DFT results

r2SCAN on r2SCAN+rVV10 geometries gives a surface Ru atom (bonded to 9 Ru, and to N of the adsorbate; 0.1 Å above the adsorbate-free surface's top heavy atom) beside intact adsorbed MeNH2 on bare Ru(0001) (coverage 0.99 per nm²) a Bader charge on Ru in the ground state of 0.11 e and a net Bader charge of the core-ionized ruthenium atom, core-hole charge included of -0.18 e. rev-vdW-DF2 predicts that H loss from cyclo[CH2CH2CH2CH2CH2CH2CH2CH2]* to the surface, giving cyclo[CH2CH2CH2CH2CH2CH2CH2CH]* + H*, on Ir(211) (remark: not checked against measurements) has a reaction energy with each species adsorbed separately of -0.67 eV. r2SCAN+rVV10 predicts that the reaction O-H* + MoO2Cl2 → O-MoO2Cl* + HCl on amorphous MoO3 with 4.1 OH per nm² (a model of molybdenum's native oxide) (1.46 nm² cell) (remark: not checked against measurements; one patch of a glass that a learned potential made) has a net reaction energy with reactants and products at infinite separation of 0.02 eV. PBEsol on r2SCAN geometries gives Hf on Ti's site in amorphous Ti42C17N41 (mean over sites) (remark: not checked against measurements; a learned potential made the glass; sites were chosen for an easy hop of the host's atom) a vacancy-mediated migration barrier into an adjacent Ti vacancy of 1.09 eV. RPBE//r2SCAN+rVV10 gives the reaction O(surface) + H2S(g) → S(surface) + H2O(g) on initially clean a-InGaZnO4 with substitutional S_O at an areal density of 12.0 nm⁻² (surface unit cell of 1.16 nm²) (remark: not checked against measurements; a rebuilt layer, which a real surface needn't reach; one patch of a glass that a learned potential made; the slab may be too thin) a mean reaction energy between zero coverage and this coverage of -0.75 eV and a mean reaction energy between 7.7 nm⁻² and this coverage of -0.51 eV. HISS gives a dangling bond on an In atom bonded to two As and one O, close to the interface of In-terminated InAs(001) with HfO2 (0.3 Å into the InAs from interface 1, the upper cation-terminated (001) face of InAs against HfO2, total charge 0, reaction: In-H → bare In + H in a nearby bond) (remark: one path at one site in one model; the bonds that change differ from those named; not checked against measurements) an activation barrier in the forward direction of 1.60 eV, an activation energy for the reverse reaction, Ea,r of 0.23 eV and an EFS − EIS of 1.37 eV. transition-state theory on HSE06-D3(BJ)//r2SCAN+rVV10 predicts that the reaction O-H* + HfCl4 → O-HfCl3* + HCl on amorphous SiO2 film surface with an areal OH density of 4.1/nm² (in-plane cell area 1.45 nm², pressure of the gas 10 Pa) (remark: r2SCAN+rVV10 missed its lab check on sticking probabilities; one patch of a glass that a learned potential made; the slab has a lower form) has a kB T² d ln k/dT for the reaction from the adsorbed state at 250 °C of 0.50 eV, a log10 of the first-order rate constant for reaction of the adsorbed species, in s⁻¹, at 250 °C of 7.7, a log10 of the rate constant of the reverse reaction in s⁻¹ at 250 °C of 9.6 and a log10 of the reactive uptake coefficient at 250 °C of 0.0. hybrid DFT (HSE06) predicts that a Si dangling bond (backed by three Si, a centre of the Pb family) near the interface of SiO2/Si0.75Ge0.25(110) strained to Si (0.7 Å into the Si0.75Ge0.25 from interface 2, total charge 0, reaction: Si• + H2 → Si-H + H) (remark: one path at one site in one model; the released atom ends up bonded, not free; this method missed its lab check) has an activation barrier in the forward direction of 0.98 eV, an activation energy for the reverse reaction, Ea,r of 0.58 eV and an EFS − EIS of 0.41 eV.